When a two-dimensional crystal of BiSb₃O₄Br₄ is calculated with r²SCAN+rVV10 (remark: doubtful), the electron affinity is 4.86 eV.
We ran PBE on Hf₂TeSO₁₀ in Pmc2₁ (remark: doubtful) and found that its hole mass (harmonic mean over directions) is 1.969 m_e.
We ran r2SCAN on LuYO₃ in Cm and found that its static dielectric constant is 20.1.
When a slab model of the (001) surface of NbC (≈9 Å thick, Nb → In substitution at the outermost Nb sites) is calculated with PBE, the work function is 3.31 eV.
When neutral Al on the Ga site (Al_{Ga}) (site 2 of 2) in Ga₃AlP₄ in Pmm2 (supercell of 32 atoms) is calculated with HSE06@PBE, the calculated widest gap near the Fermi level is 2.336 eV and the calculated gap between filled and empty levels is 2.336 eV.
When the (100) surface of TiPdSi2 in Pmn21 (3.9 Å film) is calculated with PET-OMAD-S (machine-learned potential), the surface energy is 1.45 J/m².
We ran PBE on TiVO₄ in P2₁/m and found that its formation energy is -2.70 eV per atom.
We ran PBEsol on CoSO in P3m1 and found that its density of states within about 0.2 eV of the Fermi level is 0.985 states/eV per atom and its mean Fermi velocity is 1.952 10⁵ m/s.
When a slab model of the (101̄1) surface of Ni₃S₂ (≈8 Å thick, Ni → V substitution at the outermost Ni sites) is calculated with PBE, the magnetic moment is 0.35 μB per atom.
When the (101) surface of Ce₂O₂Te in I4/mmm (3.9 Å thick film) is calculated with PBE, the work function is 1.84 eV.
We ran SevenNet-l3i5 (machine-learned potential) on the (100) surface of SrLaCuO₄ in I4mm (7.6 Å thick film) and found that its surface energy is 0.84 J/m².
When a two-dimensional crystal of VSe₂ in P3̄m1 (1 layer thick) is calculated with vdW-DF-cx (remark: doubtful), the magnetic moment is 0.14 μB per atom.
When a sheet of BiSbSe2Te in R3m (3 layers) is calculated with PBE, the ionization energy is 5.24 eV.
When PdTeSe in P3m1 is calculated with SCAN, the density of states within about 0.4 eV of the Fermi level is 0.412 states/eV per atom.
When a two-dimensional crystal of NbWMo₂S₈ in Pm (2 ML) is calculated with PBE+D3(BJ), the work function is 5.85 eV.
When the (001) surface of Ge2Si in C2/c (9.7 Å film, hydrogen-capped) is calculated with PET-MAD-S 1.6 (machine-learned potential), the surface energy relative to the bulk and H2 molecules is 0.306 J/m².
We ran MS2 on a two-dimensional crystal of AlN and found that its electron affinity is 2.23 eV.
We ran PBE on Li₄Zn₃CdP₄ in P4̄3m and found that its volume is 16.7 Å³ per atom.
When neutral interstitial B (Bᵢ) in cubic Laves phase HfZn₂ (in the zinc-rich limit, using a cell of 24 atoms) is calculated with r2SCAN, the formation energy is 1.32 eV.
We ran rev-vdW-DF2 on Ag substituting for Pt in Pt3TeSe5 in P31m (1 in 9) and found that its substitution energy is 1.19 eV.
When the (11-20) surface of Li4CdP2 in R-3m (6.6 Å film) is calculated with r2SCAN, the calculated band gap is 1.15 eV.
We ran PBE on a Ge atom occupying a P lattice site (Ge_{P}) in GaAlPSb in R3m (1 out of 7) (remark: doubtful: it includes the strain energy of another functional's geometry) and found that its substitution energy is 0.83 eV.
We ran PBE on SnSi3O8 in C2/m and found that its formation energy is -2.24 eV per atom.
We ran PET-MAD-S 1.6 (machine-learned potential) on Hf₂Ti₂CN₃ in R3̄m and found that its volume is 10.8 Å³ per atom.
We ran PBE on a neutral Se vacancy (site 3 of 3) in a sheet of WSSe (27-atom cell, from the pure elements) and found that its formation energy is 2.51 eV.
When the (001) surface of CdAs in Pbca (12.3 Å thick film) is calculated with MACE-MPA-0 (machine-learned potential), the surface energy is 0.39 J/m².
When bulk Ga2O3 (β, C2/m) is measured, the smallest direct gap is 4.9 eV (ARPES). When the (100) surface of β-Ga₂O₃ (11.9 Å thick film) is calculated with PBEsol, the calculated smallest direct gap is 2.216 eV.
We ran r2SCAN on a neutral Al vacancy (site 2 of 3) in Ag2Al5 in R-3m (28-atom cell, Ag-rich) (remark: doubtful: it includes the strain energy of another functional's geometry) and found that its formation energy is 0.74 eV.
When the (112̄0) surface of wurtzite InAs in P6₃mc (8.7 Å thick film) is calculated with PBE, the mean distance to the nearest neighbour is 2.645 Å, the distance between the film's outermost nuclei is 7.031 Å and the shortest distance between two atoms is 2.628 Å.
When the (101̄0) surface of AuCu₃Sn₄ in P3̄m1 (11.0 Å thick film) is calculated with PBEsol, the density of states within about 0.2 eV of the Fermi level is 0.472 states/eV per atom.
When the (110) surface of B2 RuAl (12.6 Å thick film) is calculated with PBEsol, the mean distance to the nearest neighbour is 2.567 Å, the distance between the film's outermost nuclei is 10.49 Å and the shortest distance between two atoms is 2.562 Å.
We ran PET-OMAD-S (machine-learned potential) on a neutral Ti vacancy (V_{Ti}) in TiCuAl₂ in P4/mmm (32-atom supercell, referenced to the pure elements) and found that its formation energy is 2.08 eV.